Computed values

At the scalar-relativistic r²SCAN level, an isolated pair of neutral Ne and Br atoms (lowest electronic state found, the interaction energy over the bare nuclei's repulsion) (remark: not checked against measurements) shows a Coulomb screening factor for atoms 1 Å apart of 0.0111, a Coulomb screening factor for atoms 1.1 Å apart of 0.00793, a Coulomb screening factor for atoms 1.2 Å apart of 0.00581, a Coulomb screening factor for atoms 1.3 Å apart of 0.00436, a Coulomb screening factor for atoms 1.4 Å apart of 0.00330 and a Coulomb screening factor for atoms 1.5 Å apart of 0.00248.

At the r²SCAN level, an O atom (bonded to 2 Ga and 1 Zn; 2.74 Å from the defect) at an O vacancy holding one H (charge -1; as H on metal; the missing O was bonded to 1 In and 2 Ga; nearest metals Ga at 1.5 Å, Zn at 1.6 Å, Zn at 2.3 Å, Ga at 2.5 Å and Ga at 3.0 Å) in amorphous InGaZnO4 (remark: such values missed their lab check; a learned potential made the glass; metals trap two of the electrons, and in HSE06 such forms are almost never as stable as charge +1) shows a ¹⁷O quadrupolar coupling constant C_Q of 4.12 MHz and an EFG asymmetry parameter η of 0.10.

At the ωB97M-V//ωB97X-D3(BJ) level, the gas-phase dissociative ionization e⁻ + RhMeCl → RhMe⁺ + Cl + 2 e⁻ (remark: not checked against measurements) shows a 0 K thermochemical threshold energy of 11.02 eV.

According to a mean-field microkinetic model on RPBE//rev-vdW-DF2 (worse than guessing on published processes), ABC-type thermal RhAl ALD on Al/Rh-terminated RhAl(110) (A: Rh(acac)3, B: Al(CH3)3, C: H2) (doses: 10 Pa for 2 s then 100 Pa for 10 s then 100 Pa for 10 s, with 5 s purges, acac: acetylacetonate) (remark: this model missed its lab check; the model has no sink for the precursor's carbon, so any that stays limits growth; no growth of RhAl, with solid C favoured; that may be false, as this functional puts deposition too far uphill) has a net Al GPC at 100 °C of 0.00 atoms/nm² and a net Rh GPC at 100 °C of 0.00 atoms/nm².

According to optB88-vdW//PBE0-D3(BJ), the gas-phase reaction SiClI3 → SiClI2 + I has an enthalpy change for the reaction at 298 K of 256.3 kJ mol⁻¹.

At the RPBE//rev-vdW-DF2 level, dissociation of adsorbed Si2H6 into 2 adsorbed SiH3 on the Si-terminated Mo3Si(110) surface (remark: not checked against measurements; an adsorbate has partly split) shows a ΔE_rxn (species adsorbed separately) of -0.65 eV.

According to rev-vdW-DF2, Zn(C2H5)/Co(0001) has a net QTAIM charge on the adsorbate of 0.18 e, a change in work function due to adsorption of one adsorbate per 0.85 nm² of -0.28 eV and a highest harmonic wavenumber of the adsorbate of 3002 cm-1.

At the HSE06 on r²SCAN+rVV10 geometries level, a t-Hf0.5Zr0.5O2 (001) slab in vacuum (P42/nmc, 4 cation layers) (indexed on a 3.6 × 3.6 × 5.2 Å cell, Hf and Zr in alternate planes, in-plane lattice relaxed, with areas as cut, bare) (remark: not checked against measurements; the film left that phase as it relaxed, and what it became depends on the search) shows a slab energy in excess of the bulk crystal divided by the total area of both surfaces of 0.773 J/m2, an energy difference E − Em (m: bulk monoclinic P21/c phase) of 433.4 meV per cation and an abs(E_vac(top face) − E_vac(bottom face)) of 0.00 eV.

At the HSE06 level, polar orthorhombic HfO2 (space group Pca2_1) with compensating V_O on 1.56% of O sites and Al on 6.25% of cation sites, the dopants filling adjacent cation planes normal to the b axis in turn (stress-free, Hf30Al2O63 cell, single domain, axis 1 the long one and 3 along the polarization as counted from fluorite) (remark: not checked against measurements) shows an e33 piezoelectric coefficient of -1.65 C/m², an e31 piezoelectric coefficient of -2.55 C/m², an e32 piezoelectric coefficient of -1.47 C/m², an e15 piezoelectric coefficient of -0.41 C/m² and an e24 piezoelectric coefficient of 0.52 C/m².

According to RPBE//r²SCAN+rVV10, the reaction O(surface) + F2(g) → 2 F(surface) + 1/2 O2(g) on originally bare rutile-type TiO2(110) slab with 1.7 O nm⁻² removed and 2 F added in place of each (1.15 nm² cell) (remark: not checked against measurements; a rebuilt layer, which a real surface needn't reach; sensitive to the slab's thickness) has an average ΔE of reaction over the coverage range from zero to the present coverage of -4.48 eV.

At the HSE06 level, C on B's site beside P on N's site in free-standing monolayer h-BN (remark: the conduction band edge is a weakly bound state; such values missed their lab check) shows a (0/+) donor level below the conduction band of 3.19 eV and a (−/0) acceptor level below the conduction band of 0.11 eV.

At the r²SCAN level, the V_N–H complex in TaN in P-62m, No. 189 (H next to 5 Ta and 2 N) shows a Bader charge on H of -0.62 e and a V_Bader(H) of 4.7 Å3.

According to HSE06 on r²SCAN geometries, an O atom (bonded to 3 In and 1 Zn; 3.73 Å from the defect) at an O vacancy holding one H (charge -1; as H on metal; the missing O was bonded to 3 In and 1 Zn; nearest metals In at 1.9 Å, In at 2.2 Å, In at 2.2 Å, In at 2.4 Å and Zn at 2.9 Å) in amorphous In-Ga-Zn oxide (In:Ga:Zn = 4:2:3) (remark: such values missed their lab check; a learned potential made the glass; it may ionize in a larger cell; metals trap two of the electrons, and in HSE06 such forms are almost never as stable as charge +1) has a ¹⁷O quadrupolar coupling constant C_Q of -1.85 MHz.

According to one-shot HSE06 on r²SCAN+rVV10 orbitals and geometries, a t-ZrO2 (110) slab in vacuum (P42/nmc, 8 cation layers) (indexed on a 3.6 × 3.6 × 5.2 Å cell, in-plane lattice relaxed, with areas as cut, bare) (remark: not checked against measurements; the k-mesh can miss a band edge) has an average bulk-based EA of the two surfaces of 3.10 eV.

At the r²SCAN level, an O self-interstitial adjacent to a substitutional Ge impurity at the Al site in alpha-Al2O3 in R-3c, No. 167 (charge -1) shows an O Bader charge (one atom, 2.7 Å from the defect center) of -1.61 e, an O Bader charge (one atom, 3.0 Å from the defect center) of -1.67 e, an average Bader charge of 2 Al atoms 3.1 Å from the defect center of 2.53 e, an O Bader charge (one atom, 3.1 Å from the defect center) of -1.67 e, an O Bader charge (one atom, 3.2 Å from the defect center) of -1.67 e and an O Bader charge (one atom, 3.4 Å from the defect center) of -1.60 e.

At the r²SCAN-D4//ωB97X-D3(BJ) level, gaseous Ir(SiH3)(CO) (name: carbonyl(silyl)iridium) (remark: not checked against measurements; includes a large, rough spin-orbit shift) shows an adiabatic electron affinity Eea of 1.99 eV.

According to rev-vdW-DF2//r²SCAN+rVV10, PhSH adsorbed on Si0.5Ge0.5(100)-(2×1), with one H on each dimer atom (coverage 0.82 per nm², intact) (remark: not checked against measurements; one random arrangement of the alloy) has an adsorption energy E_ads (negative = exothermic) of -0.41 eV.

At the r²SCAN level, an O atom (neighbours Ga at 1.84 Å (which has 3 O), Ga at 1.92 Å (5 O), In at 2.21 Å (6 O); 2.84 Å from the defect) at an O vacancy (charge +1; the missing O was bonded to 1 Ga and 2 Zn; nearest metals Ga at 1.8 Å, Zn at 2.0 Å, Zn at 2.4 Å, Zn at 3.5 Å and Zn at 3.7 Å) in a-In–Ga–Zn–O with cation ratio In:Ga:Zn = 1:1:2 (remark: a learned potential made the glass; this form is never the stable one in HSE06) shows a s contribution to the local spin moment in the PAW sphere of 0.007 electrons and a p contribution to the atom's net spin in its projector augmented-wave (PAW) sphere of 0.062 electrons.

At the r²SCAN+rVV10 level, aniline adsorbed on clean (110) surface of molybdenum (1.12 nm² cell) shows an energy of molecular adsorption, with negative values meaning bound of -3.47 eV.

According to a mean-field microkinetic model on optB88-vdW//rev-vdW-DF2 (worse than guessing on published processes), thermal ALD of Ru on Ru(0001) from Ru(Me-amd)2(CO)2, then H2O (doses: 10 Pa for 2 s then 100 Pa for 10 s, with 5 s purges, Me-amd: N,N'-dimethylacetamidinate) (remark: this model missed its lab check; the model has no sink for the precursor's carbon, so any that stays limits growth; no growth of Ru, with solid C favoured; that may be false, as this functional puts deposition too far uphill) has a net Ru GPC at 100 °C of 0.00 atoms/nm² and a net Ru GPC at 200 °C of 0.060 atoms/nm².

At the HSE06 level, an adatom of Au on the Se face of free-standing Janus 2H-MoSSe monolayer shows an equilibrium charge state at midgap of 0.00 e, a highest thermodynamically stable charge state of 1 e and a stable charge state, min. of -1 e.

At the r²SCAN level, Pt on Si's site in 4H-SiC in P63mc (on the 2b site with 4 C neighbours at a mean 1.89 Å) shows a d_min(Pt–C), q = -2 of 2.10 Å and an off-center displacement of Pt (charge state -2) of 0.03 Å.

According to HSE06, F_i defect in amorphous In-Ga-Zn oxide, cation ratio In:Ga:Zn = 1:2:1 (at a site where it rests at charge -1 as a fluoride ion, with F bonded to Zn at 2.04 Å, Ga at 2.05 Å, Fermi level at the conduction band minimum, against ½F2) (remark: a learned potential made the glass; not checked against measurements; one site in one model) has a formation energy in charge state -1 of -3.28 eV.

According to HSE06 on r²SCAN geometries, an O atom (bonded to 3 Ga at 1.85 to 1.98 Å) in amorphous Ga-Zn oxide (Ga:Zn = 5:1) (defect-free, quenched sample 1) (remark: such values missed their lab check; a learned potential made the glass; the sign means little, as η is near 1) has a ¹⁷O quadrupolar coupling constant C_Q of 4.47 MHz.